Computed values

Within r2SCAN+rVV10, AgRuF7 (space group P21/c) is found to have a layer thickness d (between outermost atomic centres) of 8.33 Å, a basal spacing of the crystal of 7.70 Å and a shortest interlayer contact of 2.59 Å.
Within r2SCAN+rVV10, CrHfTe$_4$ (space group P2/m, No. 10) is found to have a layer thickness d (between outermost atomic centres) of 3.55 Å, a basal spacing of the crystal of 6.56 Å and a shortest interlayer contact of 3.89 Å.
Ba6Pd2Cu (space group C2/m) was studied in r2SCAN+rVV10, where its layer thickness d (between outermost atomic centres) equals 3.36 Å, its strain ε of the layer when freed from the bulk equals 0.4 %, its basal spacing of the crystal equals 7.28 Å and its shortest interlayer contact equals 4.60 Å.
CaGeBr$_4$ (space group C2, No. 5) was studied in r2SCAN+rVV10, where its layer thickness d (between outermost atomic centres) equals 3.17 Å, its strain ε of the layer when freed from the bulk equals 0.0 %, its basal spacing of the crystal equals 6.25 Å and its shortest interlayer contact equals 3.90 Å.